Within PBEsol+D3, ordered Mg0.5Cd0.5S in P3m1, trigonal is found to have a calculated smallest direct gap of 1.716 eV. MgN4Si2Zn in P2_1, monoclinic (+1.6% uniaxial strain along [100], other dimensions held) was studied in PBE0@PBE, where its calculated smallest direct gap equals 6.077 eV. Within PW91, CaHfO6PbSr in F-43m, cubic is found to have a calculated smallest direct gap of 2.572 eV. As2BGa in R3m, rhombohedral (at 6 GPa) was studied in HSE06@PBE, where its calculated smallest direct gap equals 1.086 eV.